With PBEsol ΔSCF on r2SCAN+rVV10 geometries, we obtain for a C atom (bonded to 3 H and Ga; one of 3 alike) of intact adsorbed GaMe3 on (10-10)-oriented AlN whose outermost Al atoms each carry one OH and whose outermost N atoms each carry one H (surface concentration Γ = 1.08 nm⁻²) (remark: its lab check passed, but had no case like this; the surface is metastable, as it has a lower form) a C 1s BE (vs. E<sub>vac</sub> of the adsorbate-free surface, one-point calibration to experiment) of 287.94 eV.
Calculations on vacancy-assisted Be migration in V<sub>2</sub>N in P-31m, No. 162 (replacing vanadium, with a vanadium-site vacancy as its partner) with r2SCAN (remark: a structure wasn't relaxed in its final electronic state) yield a Bader charge of Be in the lowest-energy configuration of 1.58 e, a m_Be, lowest-energy state of 0 μ_B, a relaxation volume in the lowest-energy state of -6.2 Å^3 and a shortest Be-N distance in the lowest-energy state of 1.82 Å.
Calculations on Ir on Al's site in alpha-Al2O3 in R-3c (charge +1, spin 1/2, about C3 symmetry, nucleus: O with 3 Al at 1.88 to 2.07 Å and 1 Ir at 1.99 Å, 1.99 Å from the atom with the most spin, mean of 3 alike) with DD-PBE0 on HSE06 geometries yield an isotropic ¹⁷O HFCC of -2.88 MHz, an electron–nuclear dipolar coupling constant T for ¹⁷O (A∥ = A<sub>iso</sub> + 2T) of -5.83 MHz, a ¹⁷O nuclear quadrupole coupling e²Qq/h of -4.22 MHz and a local spin population from Voronoi analysis of 0.029 electrons.
Calculations on the reaction Ti(N(CH3)2)2Cl2* + SiI3* → Ti(N(CH3)2)2Cl* + SiClI3* on Si-terminated C49-TiSi2(021) (axes a < c < b) with harmonic transition-state theory on optB88-vdW//rev-vdW-DF2 (remark: the same calculation in rev-vdW-DF2 missed its lab check on barriers; the surface itself rearranges; an adsorbate has partly split; further bonds break past the saddle) yield a log10 of the forward rate coefficient in s⁻¹ per surface site at 200 °C, for unit coverages of the reactants of 1.3, a log10 of the forward rate coefficient in s⁻¹ per surface site at 300 °C, for unit coverages of the reactants of 3.5 and a log10 of the forward rate coefficient in s⁻¹ per surface site at 400 °C, for unit coverages of the reactants of 5.0.
With HSE06 ΔSCF on r2SCAN+rVV10 geometries, we obtain for an O atom (in C12H10Co2O6; bonded to C, and to Hf of the surface; O-C 1.25 Å, O-surface Hf 2.14 Å) of reacted dicobalt hexacarbonyl tert-butylacetylene (rearranged) on clean (-111)-oriented monoclinic HfO<sub>2</sub> surface (surface concentration Γ = 0.76 nm⁻²) (remark: not checked against measurements; other products may be lower; less sure, as electrons probably drifted into a level that the hole pulls down) a core-level O 1s binding-energy shift (relative to O bonded to C in gaseous CCTBA) of -2.57 eV.
Calculations on V_O–H complex near the a-Al<sub>2</sub>O<sub>3</sub>/a-InGaZnO<sub>4</sub> interface (within non-crystalline Al<sub>2</sub>O<sub>3</sub>, 2.0 Å from interface no. 1) with HSE06 (remark: one site in one model; the defect moves or rebonds away from this site; a lower structure may be missing; the passivant doesn't stay bonded at the defect; includes a wider rearrangement of the stack; its depth differs with its charge; not checked against measurements) yield a hydrogen binding energy (positive when bound, relative to the free atom) for E<sub>F</sub> at the top of the valence band of amorphous InGaZnO<sub>4</sub> of 5.56 eV, a binding energy of H relative to a free H atom (positive if bound), Fermi level at midgap of amorphous InGaZnO<sub>4</sub> of 4.25 eV and a binding energy with respect to atomic H (positive = exothermic binding) at E<sub>F</sub> = E<sub>C</sub> of amorphous InGaZnO<sub>4</sub> of 2.93 eV.
With r2SCAN+rVV10 with HSE06 band edges, we obtain for vanadium (V, which isn't a vacancy) on Al's site in Al2SbAs in P-4m2 (an ordered alloy, in the growth that favours it most, with chemical potentials relative to the elements of -0.44 eV for V and -0.3 eV for Al) (remark: not converged with the cell's size; not checked against measurements) a formation energy in the +1 charge state with the Fermi level at the valence band maximum of 1.41 eV.
Calculations on an O atom (of a hydroxyl; neighbours Ga at 1.92 Å (which has 4 O), Zn at 2.08 Å (4 O), Zn at 2.22 Å (5 O); H at 0.970 Å; 0.97 Å from the defect) at interstitial H (charge +1; as a hydroxyl; nearest metals Ga at 2.4 Å, Zn at 2.5 Å, Zn at 2.6 Å, Ga at 2.8 Å and Zn at 3.1 Å) in amorphous Ga-Zn oxide (Ga:Zn = 1:2) (1 eV broadening, energy scale calibrated to ZnO's measured peak) with r2SCAN with a full core hole (remark: not checked against measurements; a learned potential made the glass) yield an O K-edge peak absorption cross section (single peak) of 1.58 Mb.
With transition-state theory with Eckart tunneling on ωB97M-V//ωB97X-D3(BJ), we obtain for the gas-phase insertion WH2Cp2 + SiF2 → WH(SiHF2)Cp2 (remark: this method missed its lab check on rates; may be far slower at low pressure) a log10 per-collision reaction probability (HPL, 100 °C) of -20.8, a log10 per-collision reaction probability (HPL, 200 °C) of -17.6, a log10 per-collision reaction probability (HPL, 300 °C) of -15.5 and a log10 per-collision reaction probability (HPL, 400 °C) of -14.0.
With HSE06, we obtain for the (Na<sub>Sr</sub> + Na<sub>Sr</sub>) complex in tetragonal TiSrO<sub>3</sub> in I4/mcm, No. 140 (charge -1, spin 1/2, about C1 symmetry, nucleus: Sr with 12 O at 2.59 to 2.93 Å, 2.79 Å from the atom with the most spin) (remark: this charge is never the stable one; some of the distortion may be the host's own) a ⁸⁷Sr QCC (eQV_zz/h) of -8.73 MHz, an EFG asymmetry parameter η of 0.30, a local spin population from Voronoi analysis of -0.003 electrons, an atomic s spin population ρ<sub>s</sub> (PAW sphere) of -0.002 electrons and a d-projected spin magnetization within the atom's PAW sphere of -0.002 electrons.
With r2SCAN, we obtain for F on N's site next to Zn on Ga's site in wurtzite GaN in P63mc (charge +1, Cs symmetry, atom: the defect's F, with 3 Ga and 1 Zn as neighbours) an Einstein frequency along the stiffest axis (all other atoms fixed) of 272 cm-1, an Einstein wavenumber along the intermediate principal axis (all other atoms fixed) of 254 cm-1 and a ν̃_E (softest axis, all other atoms fixed) of 231 cm-1.
With LC-ωPBE-D3(BJ)/SMD//B3LYP-D4, we obtain for the aqueous cleavage of the Nb-N bond of NbO(OH)2-NHNbO(OH)2 (a cluster model of the oxidised surface of a nitride of Nb) by OH⁻ (3 further explicit waters, etchant at 1 mol/L, hydrolysis) (remark: this method missed its lab check; the metal has fewer neighbors than in many solids, so may react far more easily than its film; the metal may hold too few waters; ωB97M-V's barriers on metals are below measured ones; forms with a further bridge, which can be much lower, were left out) an activation free energy at 25 °C (largest rise from the reactants or any earlier minimum) of 26.8 kJ/mol and a log10 of the pseudo-first-order Eyring rate constant per bond in s⁻¹ at 25 °C and 1 mol/L etchant of 8.1.
With PBEsol, we obtain for polar orthorhombic (Pca21) ZrO<sub>2</sub> with Sc on 3.12% of the cation sites and V on 3.12% of the cation sites (fully relaxed, one Zr<sub>30</sub>ScVO<sub>64</sub> SQS, uniform switching through the tetragonal P4_2/nmc structure) (remark: not checked against measurements) a ΔE between final and initial polarization states, E<sub>final</sub> − E<sub>initial</sub>, with dopants kept on their original sites of -0.6 meV per formula unit and a spontaneous polarization P<sub>s</sub> (half the switched charge along c) of 50.0 μC/cm².
With r2SCAN, we obtain for the point defect Be<sub>Ga</sub> in cubic GaP (charge -1, Td symmetry, local vibrational mode: the 3rd highest of 3, mostly of atoms other than the defect's Be, 3-fold degenerate, in a phonon gap) (remark: its lab check passed, but had no case like this) a harmonic wavenumber ν̃ of 286 cm-1 and a harmonic vibrational frequency (64-site supercell, single k-point) of 288 cm-1.
With HSE06 on r2SCAN geometries, we obtain for an O atom (bonded to 4 Zn; 3.10 Å from the defect) at interstitial H (charge +1; as a hydroxyl; nearest metals Zn at 2.4 Å, Zn at 2.5 Å, Zn at 2.6 Å, Zn at 2.6 Å and Ga at 2.8 Å) in amorphous Ga-Zn-O with Ga:Zn = 1:5 (remark: such values missed their lab check; a learned potential made the glass) a ¹⁷O C_Q of -2.05 MHz.
Calculations on silicon dangling bond with two Si neighbors and one O neighbor, near the interface between Si(001) and HfSiO<sub>4</sub> (0.6 Å into the Si from interface 2, the lower (001) face of Si against HfSiO4, total charge 0, reaction: Si-H + H′2 → Si-H′ + HH′) with r2SCAN+rVV10 (remark: one path at one site in one model; the same calculation in HSE06 missed its lab check) yield an E(initial) w.r.t. isolated passivated site (q = 0) + gas-phase H<sub>2</sub> of 0.05 eV, a ΔE<sub>TS</sub> relative to a lone neutral passivated DB and H<sub>2</sub> gas of 2.08 eV and a product-state energy referenced to the isolated neutral passivated defect and gaseous H<sub>2</sub> of 0.04 eV.